Calculated properties

| crystal | space group | system | method | result |
|---|---|---|---|---|
| La$_3$Rh$_9$B$_2$Ge | P-3m1 | neutral missing La atom (VLa) (site 2 of 2), 30-atom supercell, referenced to the pure elements | PET-OMAD-S (machine-learned potential) | defect formation enthalpy ΔH$_f$ 5.95 eV |
| delafossite LaCuO2 | R-3m | Cd substituting for Cu, 25% Cd | r²SCAN+D4 | cell spin magnetic moment 1 μ_B; largest atomic spin magnetic moment 0.143 μ_B |